At the r2SCAN level, a Ga atom (neighbours O at 1.88, 1.89, 1.92, 1.95 and 2.00 Å; nearest metal In at 2.90 Å) in low-density a-InGaZnO<sub>4</sub> (ρ = 5.53 g/cm³) (defect-free, quenched sample 3) (remark: not checked against measurements; a learned potential made the glass) shows an initial-state Ga 1s binding-energy shift (relative to its element's mean in the defect-free film) of 0.20 eV.